Calculated properties

shorted FeCAP made of (001)-oriented Pca21 Hf0.5Zr0.5O2 and (111)-oriented, nitrogen-terminated TiN electrodes, 8 cation planes thick, ordered alloy, rock-salt TiN strained to fit the film, abrupt single-domain model, polarization counted from cubic fluorite, with 1/2 O added for each outermost cation at its top interface, polarized toward the top interface, planes counted from the interface that the polarization points away from | r2SCAN+rVV10 (remark: not checked against measurements; an electrode reconstructed) | layer-resolved out-of-plane cation–anion polar shift (cation layer 8) 0.40 Å